r2SCAN+rVV10 predicts that a Pb substitutional on Cu (Pb_Cu) (site 1 of 2) in enargite-type Cu3SbS4 (1/12 substitution) has an average DOS within approximately ±0.4 eV of the Fermi level of 0.350 states/eV per atom.